pseudomorphic Si0.5Ge0.5 on Si(001), Ge atom (bonded to 3 Si at 2.41 to 2.46 Å; 3.5 Å from the defect's centre; 0.5 Å into the Si0.5Ge0.5 from the interface) at a Si vacancy (charge -2; 2.0 Å into the Si from the interface) in a stack | PBEsol ΔSCF on HSE06 geometries (remark: atoms' shifts narrowly missed their lab check; one small model of the interface) | Ge 2p binding energy shift with respect to the same atom without the defect: -0.93 eV | ΔEB^initial(Ge 2p) vs. the same atom without the defect: -0.83 eV | final-state contribution to the Ge 2p core-level shift relative to the same atom without the defect: -0.10 eV